DFT results

- Ag2SiTe3 (Cmc21): r2SCAN+rVV10 average atomic basin volume of silver from Bader analysis 24.8 Å3, average atomic basin volume of silicon from Bader analysis 17.0 Å3, average atomic basin volume of tellurium from Bader analysis 37.6 Å3
- ZrAg2 (No. 191): r²SCAN lightness in the CIE L*a*b* color space 84, CIE a* -1, b* (CIELAB color) 2, C*ab 2
- AgRuO4 (No. 2): r²SCAN calculated minimum direct energy gap 0.44 eV
- NaCo2InF8 (Cmmm): r2SCAN+U calculated band gap 3.29 eV